Calculated properties

r2SCAN ΔSCF predicts that the Ti$_\text{In}$-N$_\text{O}$ associate in bixbyite In$_2$O$_3$ (Ia$\bar{3}$) (charge +2, on the In site with 6 O at 2.13 to 2.23 Å, atom: Ti with 1 N at 1.93 Å and 5 O at 1.98 to 2.06 Å, part of the defect) (remark: such values missed their lab check, which had only other elements) has a Ti 2p XPS chemical shift vs. Ti on the In site (q = +1) of -0.34 eV, an initial-state Ti 2p binding-energy shift with respect to the Ti_In defect with charge +1 of -0.34 eV and a final-state relaxation contribution to the Ti 2p BE shift (reference: Ti on the In sublattice at charge +1) of 0.00 eV.